First-principles data

compound & space group & method & Pu–N nearest-neighbor distance [Å] & Sr–N nearest-neighbor distance [Å] \\
\hline
Sr3PuN4 & Fmm2 & DFT (r2SCAN) & 1.97 & 2.58 \\